Calculated properties

aluminium nitride, molybdenum-for-aluminum substitution (MoAl), charge +1, spin 1, about C3v symmetry, nucleus: Al with 4 N at 1.87 to 1.91 Å, 3.18 Å from the atom with the most spin, mean of 6 alike by hybrid DFT (HSE06) (remark: the isotropic part lacks core polarization) => ²⁷Al Fermi contact coupling A_iso 9.80 MHz, b(²⁷Al) = (A_∥ − A_iso)/2 1.02 MHz